Calculated properties

HSE06 on r2SCAN+rVV10 geometries predicts that nonstoichiometric perovskite BaZrO3 missing 1 Zr and 2 O per 8-formula-unit supercell (unstressed, most stable arrangement identified, Pm space group) (remark: not checked against measurements) has a computed energy gap of 4.13 eV.
r2SCAN on HSE06 geometries gives a Zn_Si center in zinc-blende Si0.5Ge0.5 (an ordered alloy, charge -1, spin 1/2, about Cs symmetry, nucleus: Si with 4 Ge at 2.40 Å, 6.02 Å from the atom with the most spin, mean of 2 alike) (remark: probably depends on the cell's size; the isotropic part lacks core polarization) an isotropic ²⁹Si hyperfine parameter A_iso of -5.33 MHz and an anisotropic HF interaction constant b for ²⁹Si (defined by A∥ = a + 2b) of -1.73 MHz.
HSE06 hybrid DFT gives the H_i-As_N complex in gallium nitride (charge 0, spin 1/2, about Cs symmetry, nucleus: N with 4 Ga at 1.93 to 1.95 Å, 4.75 Å from the atom with the most spin, mean of 2 alike) (remark: this charge is never the stable one) a smallest-magnitude principal value of the ¹⁴N hyperfine tensor of 4.78 MHz, a ¹⁴N HFC principal value Aii (second largest in magnitude) of 4.80 MHz, a principal ¹⁴N hyperfine coupling constant of largest magnitude of 5.97 MHz and a core-polarization contribution to the ¹⁴N isotropic hyperfine coupling constant of -0.29 MHz.
rev-vdW-DF2 gives bulk solid Fe3(CO)9Te2 (molecular crystal, SG P-1, 2 f.u./primitive cell) (remark: this method missed its lab check on differences between like compounds; this functional's sublimation energies depend on the pseudopotentials) a sublimation energy excluding zero-point and thermal contributions of 115.8 kJ mol⁻¹, an enthalpy of sublimation at 298 K of 111.6 kJ mol⁻¹, a negative of the intermolecular lattice energy of 119.2 kJ mol⁻¹ and a ΔE_relax (isolated molecule, crystal geometry → optimized geometry) of -3.4 kJ mol⁻¹.
r2SCAN molecular dynamics gives one impact of a neutral 15 eV Ar atom on bare MgO(100) (incident along the normal, aimed at a point 0.1 Å from the middle of the widest gap between the top atoms, on a line that passes 1.40 Å from O at the top and 1.45 Å from Mg at the top, slab at 0 K) (remark: not checked against measurements; one trajectory, not a mean) an outgoing angle of the reflected argon atom with respect to the surface normal of 2 degrees and a θ_scat of reflected Ar (measured from the incident direction) of 178 degrees.
LAK with a full core hole on r2SCAN geometries predicts that an O atom (neighbours Ga at 1.84 Å (which has 4 O), In at 2.06 Å (6 O), Zn at 2.07 Å (5 O)) in a-In–Ga–Zn–O with cation ratio In:Ga:Zn = 2:3:1 (sample from quench run 5, no defects, structurally rearranged to lower energy, line broadening of 1 eV, absolute energy scale set by the measured peak of ZnO) (remark: not checked against measurements; a learned potential made the glass) has an O K-edge σ_abs at peak 1 of 4 of 0.98 Mb, a σ_abs at O K-edge peak 2 of 4 of 0.85 Mb, an O K-edge XANES peak cross-section (peak 3 of 4) of 0.45 Mb and an oxygen K-edge X-ray absorption cross section at peak 4 of 4 of 0.50 Mb.
r2SCAN+rVV10 gives zinc-blende-type AlN alloyed with Sr and Ge at cation fractions of 4.17% and 4.17%, respectively (stress-free, Al44Sr2Ge2N48 SQS supercell, one configuration) (remark: not checked against measurements) a relative energy (wurtzite phase = 0) of 64.7 meV per formula unit.
DFT (PBEsol) gives intergranular diffusion of P in fcc Rh along the (321)[-111] symmetric tilt CSL boundary (Σ7) (remark: the same calculation in r2SCAN missed its lab check) a migration energy of the P–vacancy pair on Rh sites along [-111] of 1.14 eV, a migration energy of the P–vacancy pair on Rh sites along [1-45] of 1.69 eV, a barrier to phosphorus migration by an interstitial or interstitialcy mechanism along [-111] of 1.98 eV and a barrier to phosphorus migration by an interstitial or interstitialcy mechanism along [1-45] of 2.13 eV.
PW6B95-D3(BJ)//ωB97X-D3(BJ) gives the gas-phase ligand-exchange reaction PtF6 + SiH3N(CH3)2 → Pt(N(CH3)2)F5 + SiH3F (remark: not checked against measurements; spin-contaminated; a species has a lower, rearranged form; strong spin-orbit coupling is left out) an enthalpy of reaction at 298 K of -397.6 kJ mol⁻¹.
r2SCAN meta-GGA gives an H atom (of a hydroxyl; nearest O at 1.015 and 1.60 Å; its O has Ga at 1.85 Å (which has 4 O), Zn at 2.20 Å (4 O), In at 2.22 Å (5 O)) at interstitial H (charge +1; as a hydroxyl; nearest metals Ga at 2.5 Å, In at 2.7 Å, Zn at 2.7 Å, Zn at 2.7 Å and Zn at 2.9 Å) in a-In–Ga–Zn–O with cation ratio In:Ga:Zn = 1:1:2 (remark: such values missed their lab check, which had only other elements; a learned potential made the glass) a ²H NMR quadrupolar coupling parameter C_Q of 0.162 MHz and an EFG asymmetry parameter η of 0.05.
r2SCAN meta-GGA predicts that an O vacancy with added H near the interface of amorphous La2O3 on amorphous SiO2 (6.1 Å into the amorphous La2O3 from interface 1) (remark: one site in one model; a nearby site is lower; a lower state of another sort isn't counted; a lower structure may be missing; the passivant doesn't stay bonded at the defect; its depth differs with its charge; not checked against measurements) has a defect passivation energy, H2 molecule reference, mid-gap Fermi level of amorphous La2O3 (negative = energy released) of -1.02 eV.
HSE06 hybrid DFT gives a Sc_Hf center in ferroelectric orthorhombic hafnium oxide (charge +1, spin 1, about C1 symmetry, nucleus: O with 3 Hf at 2.02 to 2.22 Å, 2.57 Å from the atom with the most spin) (remark: a lower, rearranged state exists; the electron may be partly the host's own) a p-orbital spin population in the atom's PAW sphere of 0.077 electrons.
r2SCAN+rVV10 on r2SCAN geometries gives (111) cleavage through a layer of substitutional Fe on Co sites in cubic cobalt disilicide (space group Fm-3m, #225) (fluorite prototype, 2.05 Fe/nm² or 1 per 4 primitive cells in the plane, uncharged cell, cleavage between planes with d = 1.53 Å, Si outermost on both fracture surfaces) (remark: not checked against measurements) a change in the work of rigid separation from the pure host value, per iron atom of -0.19 eV, an ideal cleavage strength (rigid separation, estimated at the opening where the r2SCAN stress peaks) of 31.6 GPa and a relative change in peak traction compared with the pure crystal, estimated at the r2SCAN peak opening of -0.8 %.
optB86b-vdW predicts that a 6-layer stack of WS2 in AbA BcB AbA BcB CaC BcB stacking (sites lettered from the bottom, anions in capitals) (remark: not checked against measurements) has an a (constrained to the monolayer lattice constant aML) of 3.168 Å, an out-of-plane potential difference (top minus bottom, in vacuum) of -57.7 mV and an out-of-plane polarization P_2D (positive upward) of -0.511 pC/m.
transition-state theory on HSE06-D3(BJ)//r2SCAN+rVV10 gives the reaction AsH3(g) → AsH2* + H* (dissociative adsorption; AsH2 goes to the Ga atom and H to the As atom) at two bonded surface atoms (bare Ga and bare As) on −3.0% biaxially strained clean GaAs(110) (cell cross-section 1.27 nm² parallel to the surface) (remark: r2SCAN+rVV10 missed its lab check on barriers) a lg(r/s⁻¹) per free surface site, gas → TS, 1 Torr, 400 °C of -0.8, a lg(r/s⁻¹) per free surface site, gas → TS, 1 Torr, 550 °C of -0.1, a lg(r/s⁻¹) per free surface site, gas → TS, 1 Torr, 700 °C of 0.4, a log10 of the rate coefficient in s⁻¹ for crossing the barrier out of the adsorbed state at 400 °C of 3.9, a log10 of the rate coefficient in s⁻¹ for crossing the barrier out of the adsorbed state at 550 °C of 5.5 and a log10 of the rate coefficient in s⁻¹ for crossing the barrier out of the adsorbed state at 700 °C of 6.6.
DLPNO-CCSD(T)/CBS//B3LYP-D4 plus ωB97M-V/SMD solvation predicts that the reaction in water in which H2O2 oxidizes the Si–H bond of Si(SiH3)3–H (a molecular model of silicon) (2 extra explicit H2O, [etchant] = 1 M, multistep oxidation pathway) (remark: this method missed its lab check; the change with temperature is unreliable) has a decadic logarithm of the Eyring–Polanyi rate per bond in s⁻¹ at 80 °C with etchant at 1 mol dm⁻³ of -9.7.
r2SCAN meta-GGA gives an H atom (neighbours In at 1.80 Å (which has 4 O), In at 1.99 Å (5 O); nearest O at 2.65 and 2.69 Å) at an O vacancy holding two H (charge 0; as two H on metals; the missing O was bonded to 2 In, 1 Ga and 1 Zn; nearest metals Zn at 2.1 Å, Ga at 2.1 Å, In at 2.2 Å, In at 2.3 Å and In at 3.4 Å) in a-In–Ga–Zn–O with cation ratio In:Ga:Zn = 5:1:3 (remark: such values missed their lab check, which had only other elements; a learned potential made the glass) a ²H NMR quadrupolar coupling parameter C_Q of 0.075 MHz and an EFG asymmetry parameter η of 0.07.
r2SCAN meta-GGA gives the V_Ge-P_Ge complex in alpha-quartz germanium dioxide (space group P3121, #152) (charge -1, C1 symmetry, local vibrational mode: the 2nd highest of 6 found about its light atoms, mainly a stretch of O-P) (remark: its lab check passed, but had no case like this; further local modes may be missing; may lie within the host's longitudinal optical band) a ν_harm of 1003 1/cm.
ωB97M-V//ωB97X-D3(BJ) predicts that the gas-phase dissociation Ti(NHMe)(NMe2)3⁺ → Ti(NHMe)(NMe2)2 + NMe2⁺ (rearranged) (remark: not checked against measurements) has a dissociation energy D_0 of 2.15 eV.
harmonic transition-state theory on r2SCAN+rVV10//rev-vdW-DF2 predicts that cyclo[C(O)CCHCHCCCH2CH2]* → CHCHCC(O)CH2CH2CC* on Ir(100) (remark: the same calculation in rev-vdW-DF2 missed its lab check on barriers) has a lg(k_fwd/s⁻¹) at 200 °C of 3.6, a lg(k_fwd/s⁻¹) at 300 °C of 5.3, a lg(k_fwd/s⁻¹) at 400 °C of 6.5 and a log10(k_rev/s⁻¹) at 300 °C of -3.0.
transition-state theory on PBEsol with r2SCAN+rVV10's prefactor gives a single W adatom on Ta(110) with Ir in a quarter of its top layer (remark: not checked against measurements; the added element's arrangement is assumed; the prefactor is assumed, and may be tenfold off) a surface exchange rate per path for the adatom at 25 °C of 6.1e-10 s⁻¹, a surface exchange rate per path for the adatom at 100 °C of 1.5e-05 s⁻¹, a surface exchange rate per path for the adatom at 250 °C of 1.5 s⁻¹ and a surface exchange rate per path for the adatom at 400 °C of 900 s⁻¹.
rev-vdW-DF2 gives the band of the rock of CH3 bonded to In (2 modes per cell) at the reacting site after the step InMe3 → InMe2* + Me* on clean Mo(110) (cell covering 1.1 square nanometres) (remark: such values missed their lab check in r2SCAN+rVV10; the product may have lower forms) an intensity-weighted mean harmonic frequency of 677 1/cm.
r2SCAN+rVV10 gives 6L WSe2 (AbA/BcB/CaC/AbA/CaC/BcB) (bottom-up stacking notation, uppercase anions) (remark: not checked against measurements) a computed energy gap of 1.21 eV.
DFT (PBEsol) predicts that the band of the symmetric Hf-C stretch of CH bonded to two C and Hf (mixed with the skeletal bend at Hf bonded to five C and three O; one mode per cell) at the reacting site after the step O-Hf(C5H5)(NMe2)(OH)* + H2O → O-Hf(C5H5)(OH)2* + HNMe2 (earlier: HfCp(NMe2)3 binds at O-H and loses NMe2 as HNMe2, then H2O replaces the grafted group's NMe2 with OH, releasing HNMe2) on α-cristobalite SiO2(101) with a single-silanol density of 4.9 nm⁻² (cell covering 1.6 square nanometres) (remark: such values missed their lab check in r2SCAN+rVV10; the product may have lower forms; less sure, as it couples to atoms that were held) has a ν̃_harm of 298 1/cm.